tetragonal potassium lithium iridium chloride (K₂LiIrCl₆) [I4/m] was studied in HSE12s, where its elastic stiffness coefficient c13 equals 20.56 GPa, its elastic stiffness coefficient c33 equals 31.35 GPa, its elastic stiffness coefficient c44 equals 9.42 GPa, its Poisson's ratio (Voigt–Reuss–Hill average) equals 0.334, its polycrystalline longitudinal sound velocity equals 3.356 km/s and its polycrystalline transverse sound velocity equals 1.676 km/s.
Within rVV10, tetragonal LiBiOSe [P4/nmm] is found to have an elastic stiffness coefficient c13 of 37.64 GPa, an elastic stiffness coefficient c33 of 83.48 GPa, an elastic stiffness coefficient c44 of 25.45 GPa, a Poisson's ratio (Voigt–Reuss–Hill average) of 0.286, a polycrystalline longitudinal sound velocity of 3.866 km/s and a polycrystalline transverse sound velocity of 2.115 km/s.
Within DFT-PBEsol, rhombohedral sodium bismuth hafnium oxide (NaBiHf₂O₆) [R3] is found to have an elastic stiffness coefficient c13 of 71.05 GPa, an elastic stiffness coefficient c33 of 176.3 GPa, an elastic stiffness coefficient c44 of 71.25 GPa, a Poisson's ratio (Voigt–Reuss–Hill average) of 0.262, a polycrystalline longitudinal sound velocity of 5.019 km/s and a polycrystalline transverse sound velocity of 2.852 km/s.
rhombohedral strontium nickel silicide (SrNiSi₂) [R3m] was studied in DFT-PBEsol, where its elastic stiffness coefficient c13 equals 43.84 GPa, its elastic stiffness coefficient c33 equals 110.7 GPa, its elastic stiffness coefficient c44 equals 39.71 GPa, its ħω_p (directional average) equals 3.639 eV, its basal-plane Drude plasma energy ħω_p equals 4.082 eV and its c-axis unscreened plasma energy equals 2.531 eV.